DFT results

Nb₃O₁₂Ta₂ (space group Pbcn) was studied in r²SCAN, where its Js equals 0.029 T and its spin polarization of the density of states at the Fermi level equals 47 %.
CrMg₂N₄Ti (space group P2/m) was studied in r²SCAN, where its Js equals 0.31 T and its spin polarization of the density of states at the Fermi level equals 100 %.
Within r²SCAN, Np₂O₉P₂ (space group Cmce) is found to have a Js of 0.35 T.
Within r²SCAN, CrNa₂Se₄Ti (space group P2/m) is found to have a Js of 0.28 T and a spin polarization of the density of states at the Fermi level of 100 %.
Cu₃LaNi₄O₁₂ (space group Im-3) was studied in r2SCAN+U, where its Js equals 0.24 T and its spin polarization of the density of states at the Fermi level equals 100 %.
Within r²SCAN, CuK₂MnS₄ (space group Fddd) is found to have a Js of 0.12 T.
Within r²SCAN, GeNi₂Zr (space group P6₃/mmc) is found to have a Js of 0.055 T and a spin polarization of the density of states at the Fermi level of 34 %.
Na2MnCrF7 (space group P3121) was studied in r2SCAN+U, where its Js equals 0.16 T.
Within r2SCAN+rVV10, 6R-tantalum(IV) selenide (space group R3m) is found to have a Js of 0.062 T and a spin polarization of the density of states at the Fermi level of -26 %.
CeRb₃S₆Sc₂ (space group C2/m) was studied in r2SCAN+rVV10, where its Js equals 0.038 T.
Within r²SCAN, Ag4Ru6O19 (space group I23) is found to have a Js of 0.041 T and a spin polarization of the density of states at the Fermi level of -48 %.
Br₆RbTl₂V (space group R-3) was studied in r2SCAN+U+rVV10, where its Js equals 0.068 T.
Within r²SCAN, YbMo6S8 (space group R-3) is found to have a Js of 0.025 T and a spin polarization of the density of states at the Fermi level of -42 %.
MgCoSn2V3(PO4)6 (space group P1) was studied in r2SCAN+U, where its Js equals 0.050 T.
O₈Tc₂Y (space group P-3m1) was studied in r2SCAN+rVV10, where its Js equals 0.071 T and its spin polarization of the density of states at the Fermi level equals 91 %.
C₃₀H₁₀Eu₄O₂₆ (space group P-1) was studied in r2SCAN+rVV10, where its Js equals 0.37 T.
VMn4Al3 (space group P4/mmm) was studied in r²SCAN, where its Js equals 1.14 T and its spin polarization of the density of states at the Fermi level equals -19 %.
As₂Ni₇Sb₂V (space group I4/mmm) was studied in r²SCAN, where its Js equals 0.052 T and its spin polarization of the density of states at the Fermi level equals 27 %.
AgCs₂I₆Np (space group P-3m1) was studied in r2SCAN+U, where its Js equals 0.10 T.
O₆RhSr₂Ti (space group Fm-3m) was studied in r²SCAN, where its Js equals 0.097 T and its spin polarization of the density of states at the Fermi level equals -95 %.
CeCoOs (space group Imma) was studied in r²SCAN, where its Js equals 0.18 T and its spin polarization of the density of states at the Fermi level equals -34 %.
Within r2SCAN+U+rVV10, CuMn₃O₈ (space group R-3m) is found to have a Js of 0.75 T and a spin polarization of the density of states at the Fermi level of -67 %.
Within r²SCAN, CaPu(PO4)2 (space group C2/m) is found to have a Js of 0.29 T.
Within r²SCAN, Co₆La₁₂Te (space group Im-3) is found to have a Js of 0.013 T and a spin polarization of the density of states at the Fermi level of -3 %.
BaMoF5 (space group P212121) was studied in r2SCAN+U, where its Js equals 0.34 T.
Within r2SCAN+U, CdGaO₅W (space group C2/c) is found to have a Js of 0.11 T.
IrNi₂Pt₂Rh₄ (space group C2/m) was studied in r²SCAN, where its Js equals 0.44 T and its spin polarization of the density of states at the Fermi level equals -6 %.
Within r²SCAN, Co₆NbTi₅ (space group Immm) is found to have a Js of 0.47 T and a spin polarization of the density of states at the Fermi level of 71 %.
Ba₅O₁₂Pu₃ (space group P-62m) was studied in r²SCAN, where its Js equals 0.33 T and its spin polarization of the density of states at the Fermi level equals 100 %.
H₈PaSr₂ (space group Immm) was studied in r²SCAN, where its Js equals 0.091 T and its spin polarization of the density of states at the Fermi level equals 100 %.
Sc₃Sn (space group I4/mmm) was studied in r²SCAN, where its Js equals 0.12 T and its spin polarization of the density of states at the Fermi level equals 71 %.
Experiment gives Fe0.6Ni0.4 (alloy, L1_0, P4/mmm) a saturation magnetisation of 1.847 T (film). Fe3Ni2 (space group Immm) was studied in r²SCAN, where its Js equals 2.06 T and its spin polarization of the density of states at the Fermi level equals -58 %.